Compound; Space group; Method; Bulk modulus B [GPa]
monoclinic FeCo3B4; Pm; r2SCAN; 294
orthorhombic sodium pentafluoroantimonate; P212121; r2SCAN; 21
Sc6RhBi2; P-62m; r2SCAN; 74
YMg14Ga; Amm2; r2SCAN; 42
monoclinic TaRh6Pt2; C2/m; r2SCAN; 278
AgCuHgSiSe4; I-4; r2SCAN; 60
Sr2GeS4; Ama2; r2SCAN+rVV10; 40
C18H32Cl2CoN12O4; P-1; r2SCAN+rVV10; 14
HfPdPtZn; I-4m2; r2SCAN; 184
LiSbS2; R-3; r2SCAN; 22
monoclinic Sc2Mn3Ru; C2/m; r2SCAN; 96
tetragonal CaY2AlO; P4/mmm; r2SCAN; 78
triclinic Sr3LaFe2Ta2O12; P1; r2SCAN+U; 162
YSbS3; P21/m; r2SCAN+rVV10; 62
trigonal Ba2H3I; P-3m1; r2SCAN; 29
CsGeTaS5; P-1; r2SCAN+rVV10; 23
orthorhombic Mn2Co3Ga; Cmmm; r2SCAN; 165
rhombohedral Sc4AgZnGa2; R-3m; r2SCAN; 86
SrPt6B4; P-3m1; r2SCAN; 180
cubic Sn6SiO8; F-43m; r2SCAN; 42
triclinic Ni(PF6)2; P-1; r2SCAN+U+rVV10; 32
tetragonal La2InGe2; P4/mbm; r2SCAN; 61
gamma-zirconium monohydride; -; r2SCAN; 120
YMg5; P4/mmm; r2SCAN; 41
triclinic In2CrF5; P-1; r2SCAN+U; 13
LaZn2InAl; I-4m2; r2SCAN; 75
monoclinic AgMnF4; P21/c; r2SCAN+U; 60
orthorhombic HfRhPdPt; Pmmm; r2SCAN; 228
SrRuAl4; Pmma; r2SCAN; 60
cubic ZrIrCuAl; F-43m; r2SCAN; 178
monoclinic Y4Ag2In5; P2/m; r2SCAN; 64
orthorhombic Sr3Al3Si2; Cmcm; r2SCAN; 47